formula & symmetry & system & functional & remark & surface energy γ relative to the bulk crystal and gas-phase H$_{2}$ [J/m2] \\
\hline
germanium-I & - & (001) surface, 14.4 Å film, hydrogen-capped & SevenNet-0 (machine-learned potential) & - & 0.371 \\
wurtzite SiGe & - & (11$\bar{2}$0) surface, 7.9 Å film, hydrogen-capped & PET-OMAD-S (machine-learned potential) & - & 0.228 \\
silicon (Si) & Ia$\bar{3}$ & (110) surface, 7.0 Å film, hydrogen-capped & rSCAN & doubtful: it includes the strain energy of another functional's geometry & -0.012 \\
wurtzite silicon carbide & - & (10$\bar{1}$0) surface, 8.0 Å film, hydrogen-capped & MACE-MPA-0+D3(BJ) (machine-learned potential) & - & -0.067 \\